{"formula": "Ca3 Ir4 Si4", "sg": "I-42m, #121", "case": "point defect Cu_{Ir}, site fraction 1/12", "xc": "HSE06", "density of electronic states g(E) within roughly 0.4 eV on either side of the Fermi level [states/eV per atom]": 0.288}
{"formula": "NbVO5", "sg": "P-1", "xc": "PBEsol", "ΔHf [eV/atom]": -2.51}
{"formula": "La5 N1 S4(11-20)", "sg": "R-3m, #166", "case": "film thickness 4.0 Å", "xc": "HSE06", "remark": "doubtful: it includes the strain energy of another functional's geometry", "surface energy γ [J m⁻²]": 0.95}
{"formula": "Au1 Ba1 Ge2 In1", "sg": "I4mm, #107", "case": "point defect Bi_{Ge}, site fraction 1/10", "xc": "r2SCAN", "substitution energy E_sub [eV]": -0.01}